Simulation summary

| Compound | Space group | Method | Remark | Result | measured |
|---|---|---|---|---|---|
| rhombohedral Cd2 Se1 Te3 Zn2 | R3m, No. 160 | r²SCAN | - | calculated band gap 0.89 eV | - |
| PbSnS2 | P3m1 | r²SCAN+rVV10 | - | density 5.170 g/cm³; mean distance to the nearest neighbour 2.742 Å; lattice constant a 4.915 Å; lattice constant c 5.988 Å; mean distance from the Sn site to its 4 nearest neighbours 2.789 Å | PbSnS2 (teallite, Pnma): density = 6.4 g/cm³ |
| orthorhombic lanthanum lutetium oxide | - | PBE | - | mean electron effective mass 2.23 electron masses | - |
| tetragonal Ag1 O6 Sc1 V2 | P4/mmm, No. 123 | rSCAN | doubtful | largest spin moment on one atom 0.998 μB | - |